Computed values

PBEsol predicts that a (100)-oriented Ni2Cu13 surface (space group P-1, triclinic) (8.1 Å thick layer) has a work function of 4.7 eV. In the lab, AgInS2 (phase not stated) shows a band gap of 1.9 eV (300 K, thermal gap). GW (G0W0 from HSE06) predicts that AgInS2 (space group C2/m, monoclinic) has a calculated band gap of 2.4 eV. HSE06 gives MgAu2O4 (space group C2/c, monoclinic) a calculated widest gap near the Fermi level of 3.097 eV and a calculated gap between filled and empty levels of 3.097 eV. HSEsol gives Sr3Ag3Zn8 (space group C2/m, monoclinic) a density of states within about 0.4 eV of the Fermi level of 0.395 states/eV per atom. r2SCAN predicts that a Hf dopant on a Sn site in stannite Cu2HgSnSe4 (1-in-4 replacement) has a lattice constant a of 5.865 Å, a lattice constant c of 11.46 Å, a mean distance from the doped site to its 4 nearest neighbours of 2.536 Å and a change in volume per atom of -0.203 %. r2SCAN gives a Mn dopant on a Fe site in Ruddlesden-Popper Sr3Fe2O6 (space group I4/mmm, tetragonal) (1-in-8 replacement) (remark: not the ground state) a substitution energy of -1.4 eV. r2SCAN predicts that a 2D sheet of TiP2S6 (space group R3, rhombohedral) (number of layers: 2) has a calculated smallest direct gap of 1.648 eV. r2SCAN gives a neutral Ge-on-S antisite (site 4 of 4) in KLaGeS4 (space group P21, monoclinic) (28-atom host supercell) a mean outward shift of the defect site's first shell of neighbours of -0.331 Å and a largest shift of a host atom of 0.508 Å. In experiments on Hf3N4 (I-43d), the band gap is 1.8 eV (cubic Th3P4 type, nearly direct; spectroscopy combined with theory, soft X-ray spectroscopy). HSE06 gives cubic Hf3N4 a calculated widest gap near the Fermi level of 1.946 eV and a calculated gap between filled and empty levels of 1.946 eV. r2SCAN predicts that the (10-10) surface of Rb3Na2AuSb2 (space group R-3m) (8.3 Å film) has a mean distance to the nearest neighbour of 3.098 Å, a distance between the film's outermost nuclei of 11.01 Å and a shortest distance between two atoms of 2.600 Å. PBEsol gives VPt12Pd3 (space group P4/mmm, tetragonal) an elastic constant C33 of 361.6 GPa, an elastic constant C44 of 101.6 GPa and a Poisson's ratio (Hill average) of 0.357. LDA predicts that a sheet of ZnMoF6 (space group C2/m) (1 layer) has a work function of 6.2 eV. LDA predicts that a S dopant on a P site in BaSrPd2P2 (space group P-3m1, trigonal) (1-in-8 replacement) (remark: doubtful: it includes the strain energy of another functional's geometry) has a substitution energy of -1.4 eV. r2SCAN gives a neutral missing Ga atom in Hf2GaC (space group R-3m, rhombohedral) (28-atom host supercell) a mean outward shift of the defect site's first shell of neighbours of 0.014 Å and a largest shift of a host atom of 0.041 Å. PET-MAD-S 1.6 (machine-learned potential) gives the (100) surface of Ti4MoBi (space group C2/m) (14.3 Å film) a surface energy of 2.2 J/m2. HSE06 predicts that the (010) surface of Pd4Cu3In2 (space group C2/m) (4.0 Å film) has a density of states within about 0.2 eV of the Fermi level of 0.392 states/eV per atom. PBEsol0 predicts that a Zn dopant on an Al site (site 2 of 3) in ScGa3Al3N7 (space group Cm, monoclinic) (1-in-9 replacement) has a calculated widest gap near the Fermi level of 2.817 eV, a calculated gap between filled and empty levels of 1.815 eV, a net spin moment of the cell of 1 μB and a largest spin moment on one atom of 0.556 μB. r2SCAN+D3(BJ) predicts that a neutral Al vacancy in Ga3AlSe4 (space group P63mc) (48-atom cell) has a mean outward shift of the defect site's first shell of neighbours of -0.117 Å and a largest shift of a host atom of 0.534 Å. r2SCAN gives a (100)-oriented In2TiO3 surface (space group Pnma, orthorhombic) (17.9 Å thick layer) a surface energy of 0.3 J/m2. HSE06 gives an O dopant on a Cl site (next to 2 Mn) in Fr2MnCl4 (space group I4/mmm, tetragonal) (1-in-16 replacement) (remark: doubtful: it includes the strain energy of another functional's geometry) a substitution energy of 1.4 eV. r2SCAN+rVV10 gives a (110)-oriented TiTaFeCo surface (space group F-43m, cubic) (8.4 Å thick layer) (remark: doubtful) a density of states within about 0.2 eV of the Fermi level of 0.733 states/eV per atom, a spin polarisation near the Fermi level of 14.39 % and a largest spin moment on one atom of 1.570 μB. SevenNet-0 (machine-learned potential) gives MnRh3Ga2 (space group P-3m1, trigonal) a lowest optical phonon at the zone centre (negative if imaginary) of 96.39 cm⁻¹. HSE06 gives a (11-20)-oriented CsPbTlBr6 surface (space group P312, trigonal) (7.5 Å thick layer) a calculated band gap of 2.9 eV. PBEsol gives a (001)-oriented Mn2Pd3Au6 surface (space group C2/m, monoclinic) (9.8 Å thick layer) a net moment of 0.8 μB/atom.